Simulation summary

Formula & Case & Functional & Remark & Result \\
\hline
α-cristobalite SiO$_{2}$(101) with a single-silanol density of 4.9 nm⁻² & band of the antisymmetric Mo-Cl stretch of Cl bonded to Mo (the higher in wavenumber of 2 such; one mode per cell) at the reacting site before the step O-MoCl4* + H2O + H2O → O-MoCl3(OH)* + HCl + H2O (earlier: MoCl5 binds at O-H and loses Cl as HCl), cell area 1.6 nm² & PBEsol & - & bond length averaged over the stretching bonds 2.236 Å \\
β-Si$_{3}$N$_{4}$(0001) with NH$_{2}$ and NH coverages of 6.0 and 6.0 nm⁻² & band of the C-C stretch of CH bonded to two C and Hf (mixed with the bend of CH bonded to two C and Hf; C-C stretch of CH3 bonded to C; the 3rd highest in wavenumber of 3 such; one mode per cell) at the reacting site after the step N-H* + Hf(MeCp)2Me(OMe) → N-Hf(MeCp)2(OMe)* + CH4, cell area 1.5 nm² & r2SCAN+rVV10 & the product may have lower forms & bond length averaged over the stretching bonds 1.416 Å; Cartesian IFC between the bonded atoms in the bond direction 29.0 eV/Å²; portion of the band attributable to the stated motion 39 % \\
hydroxylated m-HfO$_{2}$($\bar{1}$11) surface (OH coverage: 2.3 nm⁻² terminal, 2.3 nm⁻² bridging) & band of the Si-C stretch of CH3 bonded to Si (mixed with the rock of CH3 bonded to Si; 2 modes per cell) at the reacting site after the step O-H* + SiMe2(NMe2)2 → O-SiMe2(NMe2)* + HNMe2, cell area 1.3 nm² & PBEsol & the product may have lower forms & bond length averaged over the stretching bonds 1.876 Å \\
(NH$_{2}$ + H)/Si(100)-(2×1) with one pair on every dimer and all pairs oriented alike along the row & band of the Si-N stretch of NH2 bonded to Si (mixed with the motion of the slab's own bonds; 4 modes per cell), cell area 1.2 nm² & PBEsol & - & bond length averaged over the stretching bonds 1.751 Å \\